Within r2SCAN+D4, the (11-21) face of SbTe2 (P-3m1, trigonal) is found to have a surface energy of 0.21 J/m².